Within GGA-PBEsol, the (11-20) surface of Pb2CGe (R3m) (6.1 Å film) is found to have a DOS within ~0.2 eV of EF of 0.326 states/eV per atom.
Within DFT-LDA, a neutral Te monovacancy (site 1 of 4) in MgCd7Te8 (Fmm2) (32-atom host supercell, chemical potentials taken from the elemental phases) (remark: doubtful: it includes the strain energy of another functional's geometry) is found to have a ΔEf of 3.02 eV.
Within GGA-PBEsol, a neutral Sc-on-Au antisite defect in Sc5Pd2Au (I4/mcm) (32-atom host supercell, chemical potentials taken from the elemental phases) is found to have a ΔEf of 2.29 eV.
A Cd-on-Ag substitution in RhAgTe4 (P2/m) (site fraction 1/4) was studied in r²SCAN, where its substitution energy E_sub equals -0.35 eV.
WMoSTe3 (P3m1) was studied in r²SCAN+rVV10, where its length of lattice vector a equals 3.442 angstrom and its cell length c equals 27.60 angstrom.
NiAs-type SnCu (P63/mmc) was studied in r²SCAN, where its DOS within ~0.4 eV of EF equals 0.300 states/eV per atom.
Within SG4, a neutral Ag-on-Sn antisite defect (5-fold site) in Ba2Ag4Sn3Bi (P-4m2) (supercell of 30 atoms) is found to have a DOS within ~0.4 eV of EF of 0.456 states/eV per atom.
LaRhNiGa2 (P4/nmm) was studied in MS-B86bl, where its DOS within ~0.4 eV of EF equals 0.573 states/eV per atom.
Within TASK, a neutral La-on-Ca antisite in Ca2LaTaO6 (R-3) (30-atom cell) is found to have a total spin moment ms of the cell of 1 μB and a maximum spin magnetic moment on a single atom of 0.639 μB.
A Ti-on-Ni substitution in LaNiO3 (R-3c) (site fraction 1/8) was studied in r²SCAN, where its length of lattice vector a equals 5.491 angstrom, its cell length c equals 13.16 angstrom, its ⟨dNN⟩ (dopant site, 6-fold coordination) equals 1.940 angstrom and its per-atom volume change ΔV/V0 equals 1.684 %.
Within vdW-DF2, neutral interstitial Pt in ScPtZn (Cmcm) (36-atom host supercell, chemical potentials taken from the elemental phases) (remark: doubtful: it includes the strain energy of another functional's geometry) is found to have a ΔEf of 1.82 eV.
Within HSE, Mg substituting for Ag in Au4Ag (I4/mmm) (1 in 5) is found to have a DOS within ~0.4 eV of EF of 0.219 states/eV per atom.